Computed values

Calculations on antiperovskite Tm₃InN with r2SCAN yield an interband ε2 (0.5 eV) of 0.00, an interband ε2 (0.75 eV) of 0.00, an interband ε2 (1 eV) of 0.00, an interband ε2 (1.25 eV) of 3.2, an interband ε2 (1.5 eV) of 14 and an interband ε2 (2 eV) of 25.

With r2SCAN, we obtain for Fe₂AlGe (No. 225) an interband ε2 (0.5 eV) of 34, an interband ε2 (0.75 eV) of 26, an interband ε2 (1 eV) of 8.5, an interband ε2 (1.25 eV) of 7.3, an interband ε2 (1.5 eV) of 8.9 and an interband ε2 (2 eV) of 22.

Calculations on C₁₀H₈BrS₈ (No. 15) with r2SCAN+rVV10 yield an interband ε2 (0.5 eV) of 0.69, an interband ε2 (0.75 eV) of 2.6, an interband ε2 (1 eV) of 3.9, an interband ε2 (1.25 eV) of 1.7, an interband ε2 (1.5 eV) of 0.82 and an interband ε2 (2 eV) of 0.54.

Calculations on CaAlAs (No. 62) with r2SCAN yield an interband ε2 (3 eV) of 16 and an interband ε2 (5 eV) of 9.0.